Simulation summary

r2SCAN-D4//ωB97X-D3(BJ) gives the gas-phase dissociative ionization e⁻ + AlMe(iBu) → Al(iBu)⁺ + CH3 + 2 e⁻ (remark: not checked against measurements) a thermodynamic energy threshold E$_{thr}$ at 0 K of 9.03 eV. TASK predicts that interstitial hydrogen near the interface between HfO$_{2}$ and Si(001) (0.3 Å into the Si from interface 1, the upper (001) face of Si against HfO2, bonded to 1 O at charge +1, bonded to 2 Hf at charge -1) (remark: one site in one model; one charge is only metastable; its depth differs with its charge; the same calculation in HSE06 missed its lab check) has a thermodynamic transition level ε(+1/-1) relative to the Si valence band maximum of 1.16 eV. HSE06 hybrid DFT gives the C$_{N}$ defect in 2H-AlN (charge +1, spin 1, about C1 symmetry, nucleus: N with 4 Al at 1.85 to 1.92 Å, 3.14 Å from the atom with the most spin, mean of 2 alike) a p-projected spin magnetization within the atom's PAW sphere of 0.038 electrons. PBEsol on HSE06 geometries predicts that a nearest-neighbor Si$_{Hf}$–N$_{O}$ pair in monoclinic HfO$_{2}$ (P2$_{1}$/c) (charge +2, spin 1/2, on the O site with 3 Hf at a mean 2.08 Å, about C1 symmetry, nucleus: Hf with 6 O at 2.04 to 2.24 Å and 1 N at 2.22 Å, 2.22 Å from the atom with the most spin) (remark: the isotropic part lacks core polarization) has a Hf-177 isotropic HFCC of -8.94 MHz and a dipolar ¹⁷⁷Hf hyperfine coupling constant T (A∥ = a$_{iso}$ + 2T) of -0.55 MHz. ωB97M-V//ωB97X-D3(BJ) gives the gas-phase electron-impact dissociative ionization SbOF$_{3}$ + e⁻ → O⁺ + SbF$_{3}$ + 2e⁻ (remark: not checked against measurements) a thermodynamic energy threshold E$_{thr}$ at 0 K of 15.55 eV. r2SCAN+rVV10 gives the band of the twist of SiH2 bonded to I and N (mixed with the bend of NH bonded to two Si; skeletal bend at SiH2 bonded to I and N; one mode per cell) at the reacting site after the step N-H* + SiH2I2 → N-SiH2I* + HI on NH$_{2}$/NH-terminated β-Si$_{3}$N$_{4}$(0001) (6.0 NH$_{2}$ nm⁻², 6.0 NH nm⁻²) (cell area 1.5 nm²) (remark: the product may have lower forms) a contrib. of named motion to band of 24 %. rev-vdW-DF2 with spin-orbit coupling predicts that monolayer GaSe-type AlS on a polar monolayer of CuInP2S6 (√3×√3 on 1×1 cells, rotated by 30°, the polar layer strained to fit, the polar layer's dipole away from GaSe-type AlS, which lies on its side without the Cu) (remark: not checked against measurements) has a valence band maximum relative to the vacuum above (at 0.73 of the way from Γ to M in the supercell's folded zone) of -6.344 eV, a layer 1 contribution to the VBM (layers counted from the bottom) of 12 %, a layer 2 contribution to the VBM (layers counted from the bottom) of 88 %, a CBM at Γ of the folded supercell Brillouin zone, referenced to the top vacuum level of -4.967 eV, a share of the CBM partial charge density in layer 1 from the bottom of 98 % and a share of the CBM partial charge density in layer 2 from the bottom of 2 %. scalar-relativistic LDA gives an isolated pair of neutral Mo atoms (lowest electronic state found, head-on collision, by centre-of-mass energy) (remark: not checked against measurements) a r$_{min}$(E = 1000 eV) of 0.669 Å and a r$_{min}$(E = 3000 eV) of 0.4749 Å. rev-vdW-DF2 gives the surface dissociation step N$_{2}$(ad) → 2 N(ad) on ruthenium(10-15) (remark: this method missed its lab check) a forward barrier E$_{a}$,fwd, referenced to the adsorbed reactant of 0.57 eV and an energy of the activated complex relative to the reactant in the gas phase of -0.48 eV. RPBE//r2SCAN+rVV10 predicts that the etch step F2(g) → F (near the surface, with no covalent bond to it) + F (on the site's own Si), with none of the surface's bonds parted, where F isn't free, but shares its unpaired electron with O, 2.1 Å away (the first reaction of F2 near the Si-O back bond of (*O)3SiF) on OH-terminated α-cristobalite SiO$_{2}$(101) (4.9 single silanols/nm²) (1.63 nm² surface cell) (remark: not checked against measurements; its electronic state is in doubt) has a reaction energy from the separated reactants to the product of 0.90 eV. r2SCAN+rVV10 predicts that single Cs atom on free-standing ML h-BN with an B-rich 5-7 tilt grain boundary (B-B bonds, misorientation 21.8°) (adatom arriving from the upper side, at its relaxed position) (remark: this method missed its lab check) has a height relative to the layer mid-plane (negative below) of 2.96 Å. HSE06//r2SCAN+rVV10 predicts that the reaction OH(surface) + 1/2 F2(g) → F(surface) + 1/2 O2(g) + 1/2 H2(g) on hydroxylated rutile SnO2(110), with 4.7 terminal OH and 4.7 bridging OH per nm², after replacing 9.3 OH per nm² by F (1.29 nm² cell) (remark: not checked against measurements; sensitive to the slab's thickness) has a mean reaction energy between zero coverage and this coverage of -0.32 eV. HISS predicts that a substitutional nitrogen impurity (N_O) in amorphous In-Ga-Zn-O of composition In:Ga:Zn = 2:1:2 (on a threefold-coordinated O site with Ga (1.78, 1.91 Å) and In (2.15 Å) neighbors in the pristine host) (remark: a learned potential made the glass; not checked against measurements, and a related check on crystals missed; one site in one model) has a (+/-) level's depth below the conduction band minimum of 0.78 eV and a (+/-) level relative to the valence band maximum of 2.52 eV. DD-r2SCAN predicts that a vacancy of C next to a vacancy of Si in 4H-SiC (P63mc) (on the quasi-cubic site of C and the quasi-cubic site of Si, net spin 1 μB at charge -1 and 0 μB at charge -2, in a metastable form at charge -2) has a (-/2-) level relative to the valence band maximum of 2.54 eV and a (-/2-) level's depth below the conduction band minimum of 0.97 eV. HSE06 at r2SCAN's lattice gives interstitial H in alpha-Al2O3 (R-3c) (charge +1, C1 symmetry, local vibrational mode: the 3rd highest of 3, a bend or wag of H across its bond to O) a ν$_{harm}$ of 980 cm⁻¹. HSE06-D3(BJ)//r2SCAN+rVV10 with a CCSD(T) cluster correction predicts that the reaction Si4H10(g) → Si2H5* + Si2H5* (dissociative adsorption) at two bonded surface atoms (bare Si and bare Si) on H-terminated Si(110) except at the reaction site (1.25 nm² surface cell) (remark: not checked against measurements) has a reactant adsorption energy (negative if bound) of -0.80 eV and a reaction energy relative to the separated reactants of -2.80 eV. DFT-LDA predicts that tetragonal P42/nmc Hf$_{0.5}$Zr$_{0.5}$O$_{2}$ with Gd and Ta substituting 6.25% and 6.25% of the cations, respectively (zero external stress, random alloy modelled by one Hf$_{14}$Zr$_{14}$Gd$_{2}$Ta$_{2}$O$_{64}$ SQS) (remark: not checked against measurements) has a shortest cell edge in the pseudocubic setting of 5.032 Å, a middle pseudocubic lattice parameter of 5.047 Å and a longest pseudocubic lattice constant of 5.110 Å. ωB97X-D3(BJ) predicts that gaseous SnH2Br2⁻ (doublet, anion of: dibromodihydridotin) has a zero-point energy of 0.379 eV, a lowest harmonic frequency of 58 cm⁻¹ and an ω$_{max}$ (harmonic) of 1850 cm⁻¹. r2SCAN+rVV10//rev-vdW-DF2 gives the SiF$_{2}$* → SiF* + F* step on ruthenium/silicon-terminated CsCl-type RuSi(110) (remark: the same calculation in rev-vdW-DF2 missed its lab check; no saddle, and the path may rise further) a proposed-path barrier height above the adsorbed initial state of 0.95 eV and a top of the proposed energy profile, with the gas-phase reactant as the zero of energy of -1.79 eV. rev-vdW-DF2 gives CH$_{3}$CH$_{2}$CH$_{2}$C* → CH$_{3}$CH$_{2}$CHC* + H* on the Al-terminated RuAl(100) surface a r(C···H) of the scissile bond in the transition structure of 1.80 Å, an imaginary frequency of the transition state (magnitude, rigid slab) of 557 cm⁻¹, a net Bader charge of the adsorbate at the transition state of -2.02 e and a ZPE correction to E$_{a}$,fwd of -0.13 eV. transition-state theory on rev-vdW-DF2//r2SCAN+rVV10 (no better than guessing on published processes) predicts that the initial uptake of MoO2Cl2 after the inhibitor butanethiol (100 Pa; a layer with a one-molecule gap in each cell wherever it stays) on amorphous WO3 with 4.1 OH per nm² (a model of tungsten's native oxide) versus amorphous HfO2 with 6.7 OH per nm² (precursor at 10 Pa) (remark: this method missed its lab check on sticking probabilities; first steps on ideal surfaces, not a film's selectivity; one patch of a glass that a learned potential made; the limits are for a further step that takes 1 s or no time; this approach missed its lab check on selectivity; uptake on oxidised W is rough) has a lower limit of log10(uptake rate on oxidized W / uptake rate on HfO$_{2}$) at 250 °C of -4.0 and an upper end of the estimated range of log10 of the oxidized W to HfO$_{2}$ uptake rate ratio at 250 °C of -0.5. B3LYP-D4/C-PCM with no outer waters predicts that the aqueous species Ni(C$_{2}$H$_{8}$N$_{2}$)(H$_{2}$O)$_{4}$²⁺ (octahedral, triplet, ligand bound by 2 amine N; ligand, in any protonation state: ethylenediamine) has a Ni–N(amine) bond length of 2.084 Å, a shortest Ni–O(aqua) bond length of 2.123 Å and a longest Ni–O(H2O) bond of 2.129 Å. r2SCAN+rVV10 predicts that a 3-atom Ag cluster on monolayer 1T-HfS2 (lowest flat-lying form) has a shortest Ag-Ag internuclear distance in the cluster of 2.66 Å, a min. distance to a surface sulfur atom of 2.51 Å, a cluster net charge from Bader analysis of 0.67 e, a cluster net spin magnetic moment from Hirshfeld analysis of 0.0 μ_B and a binding energy of the cluster to the surface, relative to the free cluster in the same frozen geometry (positive if bound) of 2.47 eV. ωB97M-V//r2SCAN+rVV10 gives the reaction Hf(CH3COO)2* + F* + CH3COOH(g) → Hf(CH3COO)3* + HF(g) at a top Hf atom (originally bonded to 6 F) on (100) facet of HfF$_{4}$ (1.52 nm² surface cell) (remark: not checked against measurements) an energy of reaction for ligand uptake of -0.49 eV. CCSD(T)//PBE0-D3(BJ) predicts that the gas-phase reaction P(NEt2)3 → PH(NEt2)2 + EtN=CHMe (remark: not checked against measurements) has an enthalpy change of the reaction at 298 K of 88.5 kJ/mol. r2SCAN + T-matrix and Boltzmann transport gives the Ga$_{B}$ defect in zinc-blende BP (charge state 0, 1×10²⁰ defects per cm³) (remark: this method missed its lab check) an average inverse relaxation time for phonon-defect scattering at 1.5 THz (mass term only) of 0.14 ns⁻¹, an average inverse relaxation time for phonon-defect scattering at 2 THz (mass term only) of 0.48 ns⁻¹, an average inverse relaxation time for phonon-defect scattering at 3 THz (mass term only) of 3.5 ns⁻¹, an average inverse relaxation time for phonon-defect scattering at 4 THz (mass term only) of 20 ns⁻¹, an average inverse relaxation time for phonon-defect scattering at 6 THz (mass term only) of 250 ns⁻¹ and an average inverse relaxation time for phonon-defect scattering at 8 THz (mass term only) of 85 ns⁻¹. rev-vdW-DF2 gives Cl in place of one N atom in the top plane of the N-terminated ε-TaN(10-11) surface (chlorine relaxes away from the ideal site) (remark: metastable, as the impurity lies lower away from the site) a signed vertical distance of Cl above the clean slab's top atoms of 1.33 Å, a displacement Δr of Cl from its nominal lattice site of 1.68 Å, a Cl–Ta NN distance of 2.47 Å, a Bader net atomic charge Q(Cl) of -0.66 e and a maximum atomic displacement d$_{max}$ in the host of 0.18 Å. r2SCAN+rVV10 predicts that centrosymmetric orthorhombic HfO$_{2}$ (space group Pbcn) with 6.25% of the cations replaced by Sn and 1.56% of the O sites left vacant without charge compensation (zero external stress, random alloy modelled by one Hf$_{30}$Sn$_{2}$O$_{63}$ SQS) has an effective CN of Sn of 5.2, a mean bond length around Sn of 2.136 Å, an effective CN of Hf of 5.8, a mean bond length around Hf of 2.077 Å, an effective CN of O of 2.9 and a mean bond length around O of 2.079 Å. PBE0-D3(BJ) gives the gas-phase reaction Cu(tfac) → Cu + tfac (tfac: trifluoroacetylacetonato) a shortest Cu-O distance to the leaving ligand in the reactant of 1.885 Å, a d$_{max}$(Cu-O) to the leaving ligand in the reactant of 1.889 Å, a total Mayer-Wiberg bond order to the leaving ligand of 0.57, a sum of Bader atomic charges over the leaving ligand in the reactant of -0.72 e and an electronic dissociation energy to unrelaxed fragments of 391 kJ/mol. DD-RSH-CAM predicts that interstitial Cl in Al7BN8 (Cm) (an ordered alloy) (remark: the guest may have taken a host atom's site) has a distance between Cl and its nearest neighbor Al in the +4 charge state of 2.19 Å, a distance between Cl and its nearest neighbor Al in the +3 charge state of 2.18 Å, a distance between Cl and its nearest neighbor Al in the +2 charge state of 2.19 Å and a distance between Cl and its nearest neighbor Al in the +1 charge state of 2.19 Å. r2SCAN-D4//ωB97X-D3(BJ) gives the gas-phase ion-pair formation e⁻ + SeOF4 → SeOF3⁺ + F⁻ + e⁻ (remark: not checked against measurements) a thermodynamic energy threshold E$_{thr}$ at 0 K of 10.07 eV. r2SCAN-D4/SMD//B3LYP-D4 predicts that the Si-N cleavage reaction in silicon nitride wet etching by aqueous H$_{2}$F$_{3}$⁻ (model cluster Si(NH$_{2}$)$_{2}$F-NHSiH$_{3}$) (microsolvated by 3 extra waters, 1 mol/L etchant, associative route) (remark: this method missed its lab check) has a relative Gibbs energy of the pre-reactive complex (25 °C, separated reactants as zero) of 3.0 kJ/mol, a Gibbs free energy change at 25 °C from the separated reactants to transition state 1 (Si-F bond-forming step) of 24.7 kJ/mol, a ΔG of the first intermediate (adduct) vs. separated reactants at 25 °C of -46.9 kJ/mol, a free energy of the hydrogen-transfer transition state TS2 with respect to the isolated reactants at 25 °C of -39.4 kJ/mol, a relative free energy at 25 °C of the adduct formed as the second intermediate, with the sum of the isolated reactants set to zero of -53.5 kJ/mol and a ΔG(isolated reactants → TS3) at 25 °C with the Si-O bond forming in TS3 of -25.5 kJ/mol.